DFT results

β-gallium oxide [No. 12], Ir on the Ga site (Ir_Ga), charge +2, spin 1, on the Ga site with 6 O at a mean 2.00 Å, about Cs symmetry / DFT-HSE06 / net unpaired spin on all gallium atoms combined 0.02 electrons / net unpaired spin on all iridium atoms combined 1.20 electrons / net unpaired spin on all oxygen atoms combined 0.78 electrons
titanium disilicide [No. 63], free-standing 1.58 nm thick (010) film, 11-atomic-layer slab, both surfaces Si-terminated, unrelaxed spacing of 1.99 Å to the subsurface Ti layer, T = 300 K, transport along [001] / PBEsol on rescaled r2SCAN geometries (remark: not checked against measurements) / ballistic conductance per unit width at E − EF = -0.2 eV 13.1 G₀/nm / ballistic conductance per unit width at E − EF = -0.1 eV 12.4 G₀/nm / ballistic conductance per unit width at E − EF = +0.1 eV 9.98 G₀/nm / ballistic conductance per unit width at E − EF = +0.2 eV 10.5 G₀/nm
otherwise clean GaP(001)(2×4) terminated by heterodimers, reaction PH3(g) + Cl* → PH2* + HCl(g) (exchange with a surface group; the molecule's H atom bonds to the surface group's Cl atom, and the rest of the molecule stays on the surface) at a surface Ga atom, H on an adjacent P atom, 2.36 nm² surface cell / rev-vdW-DF2//r2SCAN+rVV10 (remark: not checked against measurements; a lower path may exist; the barrier may be largely the molecule's release from another site) / Ea (from the adsorbed state) 1.18 eV / ETS relative to the separated reactants 0.55 eV / E(TS) − E(adsorbed products) 0.13 eV / overall energy barrier including desorption (largest rise from any state to a subsequent one) 1.29 eV
gallium zinc oxide (amorphous, 1 Ga per 2 Zn), O atom (neighbours Zn at 1.93 Å (which has 4 O), Zn at 1.97 Å (4 O), Zn at 2.14 Å (5 O), Zn at 2.24 Å (4 O); 2.74 Å from the defect) at interstitial H (charge -1; as H on metal; nearest metals Zn at 1.6 Å, Zn at 1.7 Å, Zn at 2.3 Å, Zn at 2.5 Å and Ga at 2.9 Å) / LAK ΔSCF on r2SCAN geometries (remark: not checked against measurements; a learned potential made the glass; usually not the lowest form at this charge; without the cell's charged background, about 0.2 eV higher per unit of positive charge) / ΔBE(O 1s) relative to the O mean in the defect-free film -1.04 eV
Ge-N bond-breaking reaction in wet etching of an oxidized germanium nitride surface (modeled as the cluster GeF3-NH2) by aqueous HF, 3 additional explicit water molecules, 1 M etchant, associative pathway, not the lowest path found / LC-ωPBE-D3(BJ)/SMD//B3LYP-D4 (remark: this method missed its lab check) / ΔG‡ at 25 °C (maximum rise in G from the reactants or any prior minimum) 95.3 kJ/mol
decomposition of surface-bound SiH2 to surface-bound SiH and hydrogen adatom on Ir(100) / r2SCAN+rVV10//rev-vdW-DF2 (remark: not checked against measurements) / ΔEr (each adsorbed species calculated separately) -1.97 eV
a Ge dangling bond (backed by three Si) near the interface of SiO2 on relaxed Si0.75Ge0.25(001), 0.5 Å into the Si0.75Ge0.25 from interface 2, total charge 0, reaction: Ge• + H2O → Ge-OH + H / r2SCAN+rVV10 + transition-state theory with a kT/h prefactor (remark: one path at one site in one model; the released atom ends up bonded, not free; the reactants have a lower arrangement; not checked against measurements) / log10(kf/s⁻¹) with zero-point energy correction at 125 °C 3.6 / log10(kf/s⁻¹) with zero-point energy correction at 400 °C 7.6
carbon [No. 227], complex of a lattice vacancy and a substitutional Be impurity (V_C–Be_C), charge -3, spin 1/2, about Cs symmetry, nucleus: C with 3 C at 1.49 to 1.52 Å, 2.68 Å from the atom with the most spin / DD-PBE0 on HSE06 geometries / isotropic HFCC for ¹³C -8.41 MHz / axial component b of the carbon-13 hyperfine tensor (A∥ = a + 2b) -0.44 MHz / N↑ − N↓ in the atom's Voronoi cell 0.002 electrons
hafnium silicate [No. 141], Mn on the Hf site (Mn_Hf), charge -1, S = 2, approximately C2v symmetry / PBEsol on HSE06 geometries / net unpaired spin on all hafnium atoms combined 0.02 electrons / net unpaired spin on all manganese atoms combined 3.69 electrons / net unpaired spin on all oxygen atoms combined 0.27 electrons / net unpaired spin on all silicon atoms combined 0.02 electrons
dangling orbital on arsenic back-bonded to one In and two Ga atoms close to where Al2O3 meets the In0.5Ga0.5As(110) surface, 1.0 Å into the In0.5Ga0.5As from interface 1, the upper (110) face of In0.5Ga0.5As against Al2O3, total charge 0, reaction: As• + H2O → As-OH + H / RPBE (remark: one path at one site in one model; the released atom ends up bonded, not free; an end point may not be fully relaxed; more than one step, with one saddle converged; the path dips below its start; not checked against measurements) / forward activation energy 1.06 eV
BaTiO3–BaZrO3 perovskite superlattice with (001) orientation, 3/1 period, free-standing, orthorhombic Pmc2_1, apc ≤ bpc / DFT-PBEsol (remark: not checked against measurements) / average a-axis polar displacement of titanium atoms 0.154 Å / polar displacement parallel to b averaged over titanium sites 0.154 Å / average c-axis polar displacement of titanium atoms 0.000 Å
wurtzite Zn0.67Mg0.33O doped with Si (4.17% of cation sites), charge-compensated by cation vacancies (4.17% of cation sites), σ = 0, single SQS configuration, Zn28Mg16Si2O48 / r2SCAN+rVV10 / effective number of nearest neighbors of Zn 3.9 / average bond distance of Zn to its bonded neighbors 1.967 Å / effective number of nearest neighbors of Mg 4.0 / average bond distance of Mg to its bonded neighbors 1.960 Å / effective number of nearest neighbors of Si 3.9 / average bond distance of Si to its bonded neighbors 1.651 Å
clean Si(111)-2×2 with adatoms, reaction P(SiH3)3(g) → P(SiH3)2* + SiH3* (dissociative adsorption; P(SiH3)2 goes to the Si adatom and SiH3 to the Si rest atom) at an adatom and the nearest rest atom (bare Si and bare Si), 1.54 nm² cell / r2SCAN+rVV10 / TS distance between the P and Si atoms that become bonded 2.34 Å / d(Si–Si) at the TS (bond formed) 3.28 Å / d(P–Si) at the TS (bond cleaved) 2.32 Å / lower limit of the transition-state imaginary frequency 82 cm⁻¹
OH-terminated α-cristobalite SiO2(101) with 4.9 single Si-OH groups per nm², band of the Si-Si stretch of Si bonded to three Cl and Si (mixed with the symmetric Si-Cl stretch of Cl bonded to Si; one mode per cell) at the reacting site after the step O-SiMe3* + Si2Cl6 → O-Si(SiCl3)Cl2* + SiMe3Cl (earlier: SiMe3(NMe2) binds at O-H and loses NMe2 as HNMe2; SiCl3 = trichlorosilyl), 1.6 nm² supercell / r2SCAN+rVV10 (remark: the product may have lower forms) / mean bond distance of the stretching bonds 2.322 Å / longitudinal Cartesian force constant between the bonded atoms 12.7 eV/Å² / contribution of the assigned motion to the band 41 %
the reaction Al(N(CH3)2)(Me-amd)* → Al(N(CH3)2)* + Me-amd* on Al/Ru-terminated RuAl(110), Me-amd: N,N'-dimethylacetamidinate / r2SCAN+rVV10//rev-vdW-DF2 (remark: this method puts whole depositions too far uphill; the slab's lower magnetic state isn't used) / ΔEr (each adsorbed species calculated separately) 0.41 eV
otherwise H-terminated Ge(001)-(2×1), reaction AsH2* + H* → AsH* + H2(g) (elimination from an adsorbed fragment; the group's H leaves with the other site's H) at the two atoms of one dimer (Ge-AsH2 and Ge-H), surface cell area 2.56 nm² / transition-state theory on r2SCAN+rVV10 (remark: not checked against measurements) / log10 of k in 1/s for the activated step at a temperature of 300 °C -0.9 / log10 of k in 1/s for the activated step at a temperature of 400 °C 1.3 / log10 of k in 1/s for the activated step at a temperature of 500 °C 3.0
decomposition of surface-bound SiHCl to surface-bound SiCl and hydrogen adatom on Rh(100) / harmonic transition-state theory on r2SCAN+rVV10//rev-vdW-DF2 (remark: the same calculation in rev-vdW-DF2 missed its lab check on barriers; the saddle is mainly another motion than the bond's breaking) / lg(k_fwd/s⁻¹) at 200 °C 8.6 / lg(k_fwd/s⁻¹) at 300 °C 9.3 / lg(k_fwd/s⁻¹) at 400 °C 9.8 / log10 of the reverse reaction rate per site in s⁻¹ at unit coverages and 300 °C -2.8
aqueous equilibrium [Sr(C3H3O4)(H2O)6]⁺ + H2O ⇌ [Sr(C3H2O4)(H2O)7] + H⁺, ligand, in any protonation state: malonate / LC-ωPBE-D3(BJ)/SMD//B3LYP-D4 with no outer waters and a literature proton hydration energy (remark: the same calculation in ωB97M-V/SMD missed its lab check; the method's mean absolute error on like measurements is 4.1 log units) / acid dissociation exponent at 25 °C 9.6
C DB with three Si nearest neighbours near the interface of SiO2/4H-SiC, polar faces, 0.8 Å into the 4H-SiC from interface 2, the C face, (000-1), of 4H-SiC against SiO2, total charge 0, reaction: C• + NH3 → C-NH2 + H / HISS (remark: one path at one site in one model; not checked against measurements) / energy change from the isolated neutral dangling bond and gaseous NH3 to the initial state 1.03 eV / energy of the transition state with respect to the neutral dangling bond plus free NH3 3.10 eV / EFS − E(DB⁰) − E(NH3, gas) 2.10 eV
reaction AlH3(N(CH3)3)* → AlH3* + N(CH3)3* on Ru(0001) precovered with 1.3 hfac per nm², 1.59 nm² cell, hfac: hexafluoroacetylacetonate / optB88-vdW//rev-vdW-DF2 (remark: the same calculation in rev-vdW-DF2 missed its lab check on clean surfaces' barriers; it may split as it lands) / ETS − EIS, with the adsorbed reactant as initial state 1.87 eV
CH3N* → CH2N* + H* on the Ni/Si-terminated NiSi(010) surface (lattice parameters b < a < c) / r2SCAN+rVV10//rev-vdW-DF2 (remark: the same calculation in rev-vdW-DF2 missed its lab check; the barrier may be too low, as DFT didn't follow the whole path) / ETS − EIS, with the adsorbed reactant as initial state 1.32 eV
amorphous-phase Nb2O5, reaction Nb-O + CH3OH → Nb-OCH3 + H-O of one molecule with one Nb-O bond, attack at the Nb of one NbO7 unit, 2.05 Å bond taken as typical, leaving O shared by 2 Nb with a bridging angle of 110° / transition-state theory on r2SCAN+rVV10 (remark: not checked against measurements; a learned potential made the glass; other bonds change too; the search is unsure in glasses with a metal; the attacked bond doesn't fully break; no tunnelling or back reaction) / log₁₀ k_eff (effective rate per bond in s⁻¹, equilibrium with 1 bar gas, 400 °C) -2.8 / log₁₀ k_eff (effective rate per bond in s⁻¹, equilibrium with 1 bar gas, 900 °C) -0.2
initially bare rutile SnO2(110), after replacing 1.6 O per nm² by S, 1.29 nm² cell / r2SCAN+rVV10 (remark: sensitive to the slab's thickness) / initial mean Bader charge of surface Sn later bonded to 1 added S 2.57 e / q_Sn from Bader analysis, averaged over surface Sn with 1 bonded added S, after modification 2.40 e / mean d(Sn–O) of intact back bonds, pre-modification, surface Sn receiving 1 added S 2.104 Å / mean Sn–O back-bond length after modification, intact back bonds of surface Sn bonded to 1 added S 2.102 Å
purple plague [No. 225], Pt on the Au site (Pt_Au) / PBEsol on r2SCAN geometries (remark: not checked against measurements) / dissolution energy of Pt with elemental bulk Pt and Au as reference states -1.40 eV